crystal & symmetry & system & functional & remark & result \\
\hline
TaMo3S8 & Imm2 & - & DFT (LDA) & - & density of electronic states g(E) within roughly 0.4 eV on either side of the Fermi level 0.273 states/eV per atom \\
In3Ga3N4As2 & P3m1 & +2.25% uniaxial strain along [0001], other dimensions held & DFT-PBE & - & density of electronic states g(E) within roughly 0.4 eV on either side of the Fermi level 0.183 states/eV per atom \\
ruthenium iridium tantalum oxide RuIr$_{2}$TaO$_{8}$ & Cmm2, #35 & - & LAK & - & density of electronic states g(E) within roughly 0.4 eV on either side of the Fermi level 0.266 states/eV per atom; near-E$_{F}$ spin polarization 12.34 %; largest local spin magnetic moment μ$_{spin}$ 1.142 μB \\
La-Ni compound LaNi$_{3}$ & R-3m, #166 & ε$_{biax}$ = -0.5% in the (0001) plane & DFT-PBEsol & doubtful & density of electronic states g(E) within roughly 0.4 eV on either side of the Fermi level 0.816 states/eV per atom \\
Ti4Si3Ge & Fmmm & - & DFT-PBE & - & density of electronic states g(E) within roughly 0.4 eV on either side of the Fermi level 0.635 states/eV per atom \\
W$_{3}$MoSe$_{2}$Te$_{6}$ & Pm, #6 & (001) biaxial strain, ε$_{∥}$ = +1%, ε$_{⊥}$ = 0 & PBE+D3(BJ) & - & density of electronic states g(E) within roughly 0.4 eV on either side of the Fermi level 0.300 states/eV per atom; strain energy 2.620 meV atom⁻¹; ⟨σ$_{∥}$⟩ (tension positive) 1.890 GPa \\
Ga$_{4}$As$_{2}$N$_{3}$Sb$_{3}$ & Cm, #8 & - & DFT-PBEsol & doubtful & density of electronic states g(E) within roughly 0.4 eV on either side of the Fermi level 0.253 states/eV per atom \\
CuO (cupric oxide) & P4/nmm, #129 & - & LDA (VWN) & - & density of electronic states g(E) within roughly 0.4 eV on either side of the Fermi level 0.486 states/eV per atom \\
Mn-Cu-Al-Sn compound MnCuAlSn & P4mm, #99 & (001) biaxial strain, ε$_{∥}$ = +3.6%, ε$_{⊥}$ = 0 & DFT-PBEsol & - & density of electronic states g(E) within roughly 0.4 eV on either side of the Fermi level 0.564 states/eV per atom; largest local spin magnetic moment μ$_{spin}$ 2.714 μB; strain energy 23.36 meV atom⁻¹; ⟨σ$_{∥}$⟩ (tension positive) 6.391 GPa \\
RhCo11 & Pmm2 & +1.5% biaxial strain in the (100) plane & DFT-PBEsol & - & density of electronic states g(E) within roughly 0.4 eV on either side of the Fermi level 1.062 states/eV per atom; near-E$_{F}$ spin polarization -42.40 %; largest local spin magnetic moment μ$_{spin}$ 1.680 μB; strain energy 6.083 meV atom⁻¹; ⟨σ$_{∥}$⟩ (tension positive) 6.296 GPa \\
titanium nickel silicide Ti$_{7}$NiSi$_{8}$ & Cm, #8 & ε$_{biax}$ = +1.6% in the (100) plane & WC & - & density of electronic states g(E) within roughly 0.4 eV on either side of the Fermi level 0.523 states/eV per atom \\
hafnium titanium nitride HfTi$_{5}$N$_{6}$ & P-6m2, #187 & - & DFT-PBEsol & - & density of electronic states g(E) within roughly 0.4 eV on either side of the Fermi level 0.358 states/eV per atom \\
niobium tungsten molybdenum silicide NbW$_{2}$MoSi$_{8}$ & Cmmm, #65 & - & DFT-r2SCAN & doubtful: the average over energy may be far from the value at the Fermi level itself, and can even change the other way & density of electronic states g(E) within roughly 0.4 eV on either side of the Fermi level 0.223 states/eV per atom \\
hafnium niobium oxide HfNb$_{3}$O$_{8}$ & C2/m, #12 & - & DFT-PBEsol & - & density of electronic states g(E) within roughly 0.4 eV on either side of the Fermi level 0.526 states/eV per atom \\
tungsten molybdenum tantalum sulfide W$_{2}$MoTaS$_{8}$ & P-6m2, #187 & - & DFT (LDA) & doubtful & density of electronic states g(E) within roughly 0.4 eV on either side of the Fermi level 0.174 states/eV per atom \\
TiMo2ReS8 & Imm2 & uniaxial ε_[100] = +1%, ε⊥ = 0 & vdW-DF-C09 & - & density of electronic states g(E) within roughly 0.4 eV on either side of the Fermi level 0.186 states/eV per atom; strain energy 1.141 meV atom⁻¹; σ$_{uniaxial}$ (tensile > 0) 2.119 GPa \\
Fe-Co-Ni compound Fe$_{8}$Co$_{7}$Ni & P4/mmm, #123 & - & DFT-PBE & - & density of electronic states g(E) within roughly 0.4 eV on either side of the Fermi level 0.823 states/eV per atom; near-E$_{F}$ spin polarization -64.06 %; largest local spin magnetic moment μ$_{spin}$ 2.765 μB \\
Sr-Ca-Ni-Zn compound SrCaNi$_{5}$Zn$_{5}$ & Cmm2, #35 & - & DFT (LDA) & - & density of electronic states g(E) within roughly 0.4 eV on either side of the Fermi level 0.528 states/eV per atom \\
Hf3NbO8 & Pm-3m & at 4.5 GPa & WC & doubtful: the average over energy may be far from the value at the Fermi level itself, and can even change the other way & density of electronic states g(E) within roughly 0.4 eV on either side of the Fermi level 0.324 states/eV per atom \\
Al$_{8}$C$_{3}$Si$_{3}$ & Cm, #8 & ε$_{biax}$ = -2% in the (001) plane & DFT-PBE & - & density of electronic states g(E) within roughly 0.4 eV on either side of the Fermi level 0.194 states/eV per atom; ⟨σ$_{∥}$⟩ (tension positive) -3.999 GPa \\
indium aluminum phosphide In$_{2}$AlP$_{3}$ & P-3m1, #164 & 17% unlike-species pairs, P-3m1 ordering & DFT-PBE & - & density of electronic states g(E) within roughly 0.4 eV on either side of the Fermi level 0.400 states/eV per atom; total energy minus that of the P-3m1 configuration in which 33% of pairs are unlike 4.746 meV atom⁻¹ \\
Ba2LaAu3O7 & Pmmm & - & BLYP & - & density of electronic states g(E) within roughly 0.4 eV on either side of the Fermi level 0.203 states/eV per atom \\
lithium gold copper germanide Li$_{4}$Au$_{3}$Cu$_{3}$Ge$_{2}$ & Cm, #8 & - & DFT-PBE & - & density of electronic states g(E) within roughly 0.4 eV on either side of the Fermi level 0.314 states/eV per atom \\
B1 aluminum antimonide & - & - & DFT (LDA) & - & density of electronic states g(E) within roughly 0.4 eV on either side of the Fermi level 0.543 states/eV per atom \\